First-principles data

At the an independent-particle absorption spectrum (r²SCAN, shifted to HSE06's gap) level, Sr2YNbO6 (P21/c) (gap: HSE06, wavelength: 589, thickness: 500) shows a calculated height of the onset of absorption above the band gap of 0.20 eV, a refractive index at 589 nm of 2.05 and a birefringence at 589 nm of 0.011.